Computed values

Crystal	Case	Method	Remark	Result
Al(CH3CH(CH2)CH3)3Cl adsorbed on Al/Rh-terminated RhAl(110)	-	RPBE//rev-vdW-DF2	the same calculation in rev-vdW-DF2 missed its lab check	formation energy referenced to solid Al and gas-phase CH4, HCl and H2 9.39 eV
single Ru adatom on Ru(0001) with P preadsorbed at 5.9 × 10¹⁴ atoms/cm²	surface cell area 1.02 nm²	RPBE//rev-vdW-DF2	the same calculation in rev-vdW-DF2 missed its lab check on clean surfaces; the surface itself rearranges	ΔE_form vs. Ru(s) 0.24 eV; adsorption energy penalty vs. the clean surface (positive = weaker binding) -1.00 eV
Rh(211) with adsorbed BH	-	RPBE//rev-vdW-DF2	the same calculation in rev-vdW-DF2 missed its lab check	E_form using BH3 gas and H2 gas as references -1.98 eV
Cl on O's site in amorphous In-Ga-Zn oxide (In:Ga:Zn = 4:2:3)	at an O site originally bonded to Ga at 1.82 Å, Zn at 1.97 Å, Zn at 2.02 Å, In at 2.26 Å, Fermi level at the conduction band minimum, against ½Cl2 and ½O2	DD-PBE0	a learned potential made the glass; not checked against measurements; one site in one model; includes a lasting rearrangement of the glass	defect formation energy E^f[X^q] for q = +1 2.27 eV; defect formation energy E^f[X^q] for q = -1 3.15 eV
SiCl2N(CH3)2 adsorbed on Ni-terminated δ-Ni2Si(100) (axes b < a < c)	-	RPBE//rev-vdW-DF2	the same calculation in rev-vdW-DF2 missed its lab check	formation energy referenced to gas-phase CH4, NH3, SiH4, HCl and H2 -0.25 eV
N-for-O substitution in amorphous Ga-Zn oxide with 1 Ga to every 1 Zn	O site originally coordinated by two Ga (1.80, 1.83 Å) and one Zn (1.95 Å), Fermi level at the CBM, referenced to ½N2 and ½O2	r2SCAN	a learned potential made the glass; not checked against measurements, and a related check on crystals missed; one site in one model	defect formation energy E^f[X^q] for q = +1 5.72 eV; defect formation energy E^f[X^q] for q = -1 4.05 eV
CH on Ir(111) with 7.8 preadsorbed O atoms per nm²	surface cell area 1.03 nm²	RPBE//rev-vdW-DF2	the same calculation in rev-vdW-DF2 missed its lab check on clean surfaces	E_form using CH4 gas and H2 gas as references 1.81 eV; adsorption energy penalty vs. the clean surface (positive = weaker binding) 0.99 eV
F-for-O substitution in amorphous In-Zn oxide with 5 In to every 1 Zn	mean over sites, Fermi level at the conduction band minimum, against ½F2 and ½O2	r2SCAN	a learned potential made the glass; not checked against measurements; some sites trap no further electrons	defect formation energy E^f[X^q] for q = +1 -1.84 eV
F on O's site in amorphous InGaZnO4 (cooled at 270 K/ps)	at an O site originally bonded to Ga at 1.90 Å, Ga at 2.04 Å, In at 2.12 Å, In at 2.30 Å, Fermi level at the conduction band minimum, against ½F2 and ½O2	HSE06	a learned potential made the glass; not checked against measurements; one site in one model	defect formation energy E^f[X^q] for q = +1 -0.81 eV; defect formation energy E^f[X^q] for q = -1 1.02 eV
N_O in amorphous In-Ga-Zn-O (In:Ga:Zn = 5:1:3)	on a fourfold O site with Zn (1.91, 1.98 Å) and In (2.16, 2.23 Å) neighbors in the pristine host, Fermi energy at the conduction band edge, with respect to ½N2 and ½O2	HISS	a learned potential made the glass; not checked against measurements, and a related check on crystals missed; a single hole may be bound too weakly; one site in one model	defect formation energy E^f[X^q] for q = 0 5.25 eV
F_O in amorphous In-Ga-Zn-O (In:Ga:Zn = 1:3:2)	mean over sites, Fermi level at the conduction band minimum, against ½F2 and ½O2	DD-PBE0	a learned potential made the glass; not checked against measurements; some of its traps are shallow in r2SCAN, and may ionise in a larger cell	defect formation energy E^f[X^q] for q = -1 0.03 eV
N on O's site in amorphous In-Ga-Zn oxide (In:Ga:Zn = 10:1:1)	at an O site originally bonded to Ga at 1.86 Å, In at 2.18 Å, In at 2.24 Å, In at 2.28 Å, Fermi level at the conduction band minimum, against ½N2 and ½O2	HISS	a learned potential made the glass; not checked against measurements, and a related check on crystals missed; a single hole may be bound too weakly; one site in one model	defect formation energy E^f[X^q] for q = 0 5.09 eV
N-for-O substitution in amorphous In-Ga oxide with 1 In to every 2 Ga	n-type limit (EF at the CBM), ½N2 and ½O2 reservoirs, O site with pre-defect bonds to Ga of 1.88, 1.94, 2.03 and 2.07 Å	HISS	a learned potential made the glass; not checked against measurements, and a related check on crystals missed; a single hole may be bound too weakly; one site in one model	defect formation energy E^f[X^q] for q = 0 5.35 eV
an O vacancy near the interface of amorphous SiO2 on amorphous InGaZnO4 (model 2)	3.0 Å into the amorphous SiO2 from interface 2, at a site bonded to 2 Si, Fermi level at the VBM of amorphous InGaZnO4, against O2 molecules	r2SCAN	one site in one model; not checked against measurements	E^f (q = +2) 1.54 eV; E^f (q = +1) 4.21 eV
HCO adsorbed on the Co/Si-terminated CoSi2(110) surface	-	optB88-vdW//rev-vdW-DF2	the same calculation in rev-vdW-DF2 missed its lab check	formation energy E_f with respect to gaseous CH4, H2O and H2 1.14 eV
Al(C2H5)3Br adsorbate on Al-terminated γ-TiAl (110)	-	rev-vdW-DF2	this method missed its lab check	formation energy referenced to solid Al and gas-phase HBr, CH4 and H2 1.93 eV
molecular N2 at an interstitial site in a-In-Zn-O (In:Zn atomic ratio 1:3)	at a site beside a void where it rests at charge 0 as an N2 molecule, with N bonded to Zn at 2.23 Å, and N bonded to Zn at 2.38 Å, Fermi level at the conduction band minimum, against N2 gas	HSE06 (relaxed in HSE06)	a learned potential made the glass; not checked against measurements; without dispersion; one site in one model	defect formation energy E^f[X^q] for q = 0 2.86 eV
SiHI2 adsorbed on Si-terminated ZrSi2(021) (axes c < a < b)	-	RPBE//rev-vdW-DF2	the same calculation in rev-vdW-DF2 missed its lab check	formation energy E_f with respect to gaseous HI, SiH4 and H2 -1.69 eV
an O vacancy near the interface of amorphous HfO2 on amorphous InGaZnO4	2.8 Å into the amorphous InGaZnO4 from interface 2, at a site bonded to 1 Ga + 2 In + 1 Zn, Fermi level at the VBM of amorphous InGaZnO4, against O2 molecules	HISS	one site in one model; the defect moves or rebonds away from this site; not converged with the cell's size; a lower structure may be missing; not checked against measurements	E^f (q = +2) -3.24 eV
F on O's site in amorphous In-Ga-Zn oxide (In:Ga:Zn = 2:2:1)	at an O site originally bonded to In at 2.12 Å, Zn at 2.13 Å, In at 2.19 Å, In at 2.25 Å, Fermi level at the conduction band minimum, against ½F2 and ½O2	HSE06	a learned potential made the glass; not checked against measurements; one site in one model; includes a lasting rearrangement of the glass	defect formation energy E^f[X^q] for q = -1 0.40 eV
missing O atom near the interface of amorphous HfO2 with amorphous InGaZn4O7	mixed Ga/In/Zn coordination (1/1/2), 2.0 Å inside a-InGaZn4O7 from interface 2, EF at the top of the a-InGaZn4O7 valence band, μ set by molecular O2	r2SCAN	one site in one model; the defect moves or rebonds away from this site; includes a wider rearrangement of the stack; a lower structure may be missing; not checked against measurements	E^f (q = +2) 0.27 eV
Ta(HCl)N(ads) on nitrogen-terminated ε-TaN(10-11)	-	RPBE//rev-vdW-DF2	the same calculation in rev-vdW-DF2 missed its lab check; some starts fell apart, so it may be short-lived	formation energy referenced to solid Ta and gas-phase HCl, NH3 and H2 -0.17 eV
interstitial fluorine in amorphous indium gallium zinc oxide (In:Ga:Zn = 2:1:1)	site occupied as fluoride at defect charge -1, F bound 2.02 Å from Zn and 2.13 Å from In, electron chemical potential at the CBM, ½F2 reference state	HSE06	a learned potential made the glass; not checked against measurements; one site in one model; includes a lasting rearrangement of the glass	defect formation energy E^f[X^q] for q = -1 -2.77 eV
CH3NCH2CH adsorbed on the Ni/Si-terminated NiSi(111) surface	-	optB88-vdW//rev-vdW-DF2	the same calculation in rev-vdW-DF2 missed its lab check	formation energy E_f with respect to gaseous CH4, NH3 and H2 1.48 eV